AlZnAsS (R3m), calculated at 300 K by r2SCAN → median free path (heat carriers) 180 nm, median speed (heat carriers) 2.9 km/s, median lifetime (heat carriers) 58 ps
ZnNa$_2$B$_6$O$_{11}$ (C2/c) by r2SCAN → static dielectric constant 6.7
SnIn$_2$CaO$_6$ (R3) by r2SCAN (remark: without LO-TO splitting) → highest zone-center phonon 617 cm⁻¹
Ba$_4$B$_2$ON$_4$ (Cmce), free holes by HSE06 with spin–orbit coupling → Seebeck coefficient at 900 K (doping 1e+18 per cm³) 765 μV/K, Seebeck coefficient at 900 K (doping 1e+19 per cm³) 567 μV/K, Seebeck coefficient at 900 K (doping 1e+20 per cm³) 369 μV/K, Seebeck coefficient at 900 K (doping 1e+21 per cm³) 177 μV/K
Ga$_2$GeSe (I$\bar{4}$2d), calculated at 600 K by r2SCAN → frequency below which heat is carried (50%) 47 cm-1, frequency below which heat is carried (90%) 111 cm-1
ilmenite nickel titanate (R$\bar{3}$), calculated at 600 K by r2SCAN+U → lattice thermal conductivity (a) 5.8 W/(m K), lattice thermal conductivity (b) 5.8 W/(m K), lattice thermal conductivity (c) 5.9 W/(m K)
AlSc$_2$YS$_6$ (R3), calculated at 600 K by r2SCAN → lattice thermal conductivity (a) 1.8 W/(m K), lattice thermal conductivity (b) 1.8 W/(m K), lattice thermal conductivity (c) 2.0 W/(m K)
cubic perovskite cesium cadmium chloride, mobile electrons by HSE06 with spin–orbit coupling → Seebeck coefficient at 900 K (doping 1e+18 per cm³) -468 μV/K, Seebeck coefficient at 900 K (doping 1e+19 per cm³) -274 μV/K, Seebeck coefficient at 900 K (doping 1e+20 per cm³) -107 μV/K